| Compound | Symmetry | Case | Functional | Remark | Work function [eV] |
|---|---|---|---|---|---|
| (110)-oriented PdMoV₂ surface | P4/mmm, no. 123 | 4.3 Å thick | r²SCAN | - | 4.39 |
| (112̄0)-oriented MoTi₂CrN₄ surface | P3m1, no. 156 | 5.6 Å thick | HISS | doubtful: this k-mesh is coarse for a metal | 3.48 |
| (100)-oriented SnCo₂Zr₂ surface | Cmmm, no. 65 | 5.8 Å thick | r²SCAN | - | 4.00 |
| (100)-oriented Pt₇V surface | I4/mmm, no. 139 | 7.8 Å thick | r²SCAN | - | 5.42 |